[DFT-r2SCAN] AgTeO2(NO3) [Pbcn, No. 60]: ΔE(VB1–VB2) = 0.00 eV
[DFT-r2SCAN] FrNa2Be6(BO3)5 [C2, No. 5]: ΔE(VB1–VB2) = 0.00 eV
[DFT-r2SCAN] Rb3B6O10Br [R3m, No. 160]: ΔE(VB1–VB2) = 0.00 eV
[r2SCAN+rVV10] C9H13N5O6 [P-1]: ΔE(VB1–VB2) = 0.15 eV